Simulation summary

1. bare Mo(110) versus amorphous HfO2 with 6.7 OH per nm², initial uptake of tetrakis(dimethylamido)molybdenum with no inhibitor, precursor at 10 Pa: transition-state theory on r2SCAN+rVV10 (no better than guessing on published processes) (remark: this method missed its lab check on sticking probabilities; first steps on ideal surfaces, not a film's selectivity; one patch of a glass that a learned potential made; this approach missed its lab check on selectivity; uptake on Mo(110) may be too high) log10 of the uptake rate on Mo(110) over that on HfO2 (150 °C) 0.0, log10 of the uptake rate on Mo(110) over that on HfO2 (250 °C) 0.0, log10 of the uptake rate on Mo(110) over that on HfO2 (350 °C) 0.2